Calculated properties

We ran PBEsol+DMFT on RbMnSe2 (I-4m2) and found that its maximum long-time d-shell magnetic moment in the paramagnetic phase is 3.937 μB and its instantaneous d-shell moment (maximum over sites) is 4.077 μB. We ran PBEsol+DMFT on C<sub>5</sub>Cr<sub>4</sub> (I4/m) and found that its maximum long-time d-shell magnetic moment in the paramagnetic phase is 0.253 μB, its instantaneous d-shell moment (maximum over sites) is 1.846 μB and its quasiparticle mass renormalisation is 1.256.